Simulation summary

1. CdInGaSe2Te2 [C2, #5], [001] axis strained uniaxially by -1.2%: r2SCAN meta-GGA static dielectric constant 10.8
2. ordered BeSnP1.5As0.5 [C2, #5], (001) biaxial strain, ε = -1.2%: DFT (PBEsol) (remark: doubtful) static dielectric constant 13.7
3. ordered Cd0.5Hg0.5C2N2Se1.5S0.5 [P1, #1]: r2SCAN meta-GGA static dielectric constant 6.1
4. TlSbF6 [R-3m, #166], +3% [1-100]/[11-20] shear strain: r2SCAN meta-GGA static dielectric constant 9.2
5. MgCd2STe2 [P3m1, #156]: r2SCAN meta-GGA (remark: doubtful) static dielectric constant 9.4
6. Rb2SeCl6 [Fm-3m, #225]: DFT-LDA static dielectric constant 7.8
7. NaCl-type TlI: r2SCAN meta-GGA static dielectric constant 16.8 [experiment: TlI (orthorhombic, Cmcm): static permittivity 20.7 (293 K, at 10 kHz)]
8. Ti3Si5C8 [P3m1, #156]: DFT (PBEsol) (remark: doubtful) static dielectric constant 18.9